MnCo$_4$Fe (space group P3m1, #156) | HSE06 | volume: 12.8 Å³/atom
Ga$_3$RuMg$_2$ (space group R$\bar{3}$m, #166), (0001) biaxial strain, ε = -3% | PBEsol | volume: 15.6 Å³/atom
AlBrI2 (space group Cm) | HSE06+D3 | volume: 40.9 Å³/atom
CoGe$_2$ (space group I4/mcm, #140) | PET-OMat-S (machine-learned potential) | volume: 14.2 Å³/atom
Mg$_2$SiSeS$_3$ (space group P1, #1) | r2SCAN | volume: 23.1 Å³/atom
AlCuIr$_2$ (space group P4mm, #99) | PET-MAD-S 1.6 (machine-learned potential) | volume: 13.3 Å³/atom
Sr2Ru4Si3Ge (space group Amm2), at 2.5 GPa | PBEsol | volume: 17.5 Å³/atom
GaBiO$_3$ (space group R3c, #161) | r2SCAN | volume: 12.1 Å³/atom
HfSeTe (space group P6$_3$mc, #186) | HSE06+D3(BJ) | volume: 26.6 Å³/atom
BaAs2Bi (space group C2/m) | MACE-MPA-0 (machine-learned potential) | volume: 31.8 Å³/atom
Cu2Bi2O2SSe (space group P4mm), +1.2% uniaxial strain along [001] | r2SCAN+D4 | volume: 16.5 Å³/atom
Ir2Ni (space group Immm) | AM05 | volume: 12.8 Å³/atom